Q: What does r2SCAN + harmonic transition-state theory give for B$_{i}$ diffusion in titanium disilicide (TiSi$_{2}$) in #70 (with a the shortest axis and c the longest, in the fastest direction, along [010], under 1 bar each of B2H6 and H2, as if the solution stayed dilute and no compound formed) (remark: not checked against measurements; beyond the dilute limit, so only a formal value)?
A: The log10 permeability in atoms/(m·s) at 400 °C is 11.2 and the log10 permeability in atoms/(m·s) at 800 °C is 17.6.

Q: What does PBEsol + harmonic transition-state theory on rescaled RPBE geometries and vibrations give for O$_{i}$ diffusion in cobalt (Co) in #225 (ferromagnetic, under 1 bar of O2, as if the solution stayed dilute and no compound formed) (remark: the same calculation in RPBE missed its lab check on diffusivities)?
A: The log10 permeability in atoms/(m·s) at 800 °C is 14.6.

Task: estimate the r2SCAN+rVV10 + harmonic transition-state theory on rescaled r2SCAN geometries and vibrations result for Cl$_{i}$ diffusion in copper (Cu) in #225 (under 1 bar each of HCl and H2, as if the solution stayed dilute and no compound formed) (remark: not checked against measurements; the small cell strains the interstitial, raising its energy; the small cell strains the saddle, raising its energy).
Answer: log10 permeability in atoms/(m·s) at 100 °C -56.1, log10 permeability in atoms/(m·s) at 400 °C -23.4 and log10 permeability in atoms/(m·s) at 800 °C -8.1

Task: estimate the PBEsol + harmonic transition-state theory on rescaled r2SCAN geometries and vibrations result for Ar$_{i}$ diffusion in copper dialuminide (CuAl$_{2}$) in #140 (in the fastest direction, along [001], under 1 bar of Ar, as if the solution stayed dilute and no compound formed) (remark: not checked against measurements; the small cell strains the interstitial, raising its energy; the small cell strains the saddle, raising its energy; one saddle of the network is mostly a move of host atoms, with an assumed prefactor).
Answer: log10 permeability in atoms/(m·s) at 100 °C -66.5, log10 permeability in atoms/(m·s) at 400 °C -30.2 and log10 permeability in atoms/(m·s) at 800 °C -13.4

Task: estimate the r2SCAN+rVV10 + harmonic transition-state theory on rescaled r2SCAN geometries and vibrations result for H$_{i}$ diffusion in rhodium aluminide (RhAl) in #221 (no tunneling, under 1 bar of H2, as if the solution stayed dilute and no compound formed) (remark: not checked against measurements).
Answer: log10 permeability in atoms/(m·s) at 100 °C -4.4, log10 permeability in atoms/(m·s) at 400 °C 6.3 and log10 permeability in atoms/(m·s) at 800 °C 11.2

Q: What does RPBE + harmonic transition-state theory on rescaled r2SCAN geometries and vibrations give for N$_{i}$ diffusion in purple plague (AuAl$_{2}$) in #225 (under 1 bar of N2, as if the solution stayed dilute and no compound formed) (remark: not checked against measurements)?
A: The log10 permeability in atoms/(m·s) at 100 °C is -8.9, the log10 permeability in atoms/(m·s) at 400 °C is 3.2 and the log10 permeability in atoms/(m·s) at 800 °C is 8.9.

Task: estimate the PBEsol + harmonic transition-state theory on rescaled r2SCAN geometries and vibrations result for H$_{i}$ diffusion in iridium (Ir) in #225 (no tunneling, under 1 bar of H2, as if the solution stayed dilute and no compound formed) (remark: the same calculation in r2SCAN missed its lab check on activation energies).
Answer: log10 permeability in atoms/(m·s) at 100 °C 1.2, log10 permeability in atoms/(m·s) at 400 °C 9.3 and log10 permeability in atoms/(m·s) at 800 °C 13.1

Task: estimate the RPBE + harmonic transition-state theory on rescaled r2SCAN geometries and vibrations result for N migration by the interstitial mechanism in Rh in Fm-3m (under 1 bar of N2, as if the solution stayed dilute and no compound formed) (remark: the same calculation in r2SCAN missed its lab check on diffusivities).
Answer: log10 permeability in atoms/(m·s) at 100 °C -23.9, log10 permeability in atoms/(m·s) at 400 °C -5.2 and log10 permeability in atoms/(m·s) at 800 °C 3.6

Q: What does r2SCAN+rVV10 + harmonic transition-state theory on rescaled r2SCAN geometries and vibrations give for He migration by the interstitial mechanism in NiSi in Pnma (on the way He takes a site of Si and pushes that atom out, in the fastest direction, along [010], under 1 bar of He, as if the solution stayed dilute and no compound formed) (remark: not checked against measurements)?
A: The log10 permeability in atoms/(m·s) at 100 °C is -50.1, the log10 permeability in atoms/(m·s) at 400 °C is -20.5 and the log10 permeability in atoms/(m·s) at 800 °C is -6.8.

Q: What does RPBE + harmonic transition-state theory on rescaled r2SCAN geometries and vibrations give for B$_{i}$ diffusion in titanium monosilicide (TiSi) in #62 (in the fastest direction, along [010], under 1 bar each of B2H6 and H2, as if the solution stayed dilute and no compound formed) (remark: not checked against measurements)?
A: The log10 permeability in atoms/(m·s) at 100 °C is -12.8 and the log10 permeability in atoms/(m·s) at 400 °C is 5.0.

Task: estimate the PBEsol + harmonic transition-state theory on rescaled r2SCAN geometries and vibrations result for I migration by the interstitial mechanism in W in Im-3m (under 1 bar each of HI and H2, as if the solution stayed dilute and no compound formed) (remark: not checked against measurements; the small cell strains the interstitial, raising its energy; the small cell strains the saddle, raising its energy).
Answer: log10 permeability in atoms/(m·s) at 100 °C -176.6, log10 permeability in atoms/(m·s) at 400 °C -90.6 and log10 permeability in atoms/(m·s) at 800 °C -50.6

Task: estimate the PBEsol + harmonic transition-state theory on rescaled r2SCAN geometries and vibrations result for O$_{i}$ diffusion in titanium nitride (TiN) in #225 (under 1 bar each of H2O and H2, as if the solution stayed dilute and no compound formed) (remark: not checked against measurements).
Answer: log10 permeability in atoms/(m·s) at 100 °C -58.4, log10 permeability in atoms/(m·s) at 400 °C -23.3 and log10 permeability in atoms/(m·s) at 800 °C -6.9

Task: estimate the r2SCAN+rVV10 + harmonic transition-state theory on rescaled r2SCAN geometries and vibrations result for B$_{i}$ diffusion in scandium trialuminide (Al$_{3}$Sc) in #221 (under 1 bar each of B2H6 and H2, as if the solution stayed dilute and no compound formed) (remark: not checked against measurements; beyond the dilute limit, so only a formal value).
Answer: log10 permeability in atoms/(m·s) at 800 °C 13.3

Task: estimate the PBEsol + harmonic transition-state theory on rescaled r2SCAN geometries and vibrations result for H migration by the interstitial mechanism in Ta in Im-3m (no tunneling, under 1 bar of H2, as if the solution stayed dilute and no compound formed) (remark: the same calculation in r2SCAN missed its lab check on activation energies; beyond the dilute limit, so only a formal value).
Answer: log10 permeability in atoms/(m·s) at 100 °C 23.0, log10 permeability in atoms/(m·s) at 400 °C 21.3 and log10 permeability in atoms/(m·s) at 800 °C 20.5

Task: estimate the r2SCAN+rVV10 + harmonic transition-state theory on rescaled r2SCAN geometries and vibrations result for F migration by the interstitial mechanism in Mo3Si in Pm-3n (under 1 bar each of HF and H2, as if the solution stayed dilute and no compound formed) (remark: not checked against measurements).
Answer: log10 permeability in atoms/(m·s) at 100 °C -50.8, log10 permeability in atoms/(m·s) at 400 °C -20.3 and log10 permeability in atoms/(m·s) at 800 °C -6.0

Task: estimate the r2SCAN + harmonic transition-state theory result for B$_{i}$ diffusion in trinickel silicide (Ni$_{3}$Si) in #221 (under 1 bar each of B2H6 and H2, as if the solution stayed dilute and no compound formed) (remark: not checked against measurements; beyond the dilute limit, so only a formal value).
Answer: log10 permeability in atoms/(m·s) at 800 °C 17.0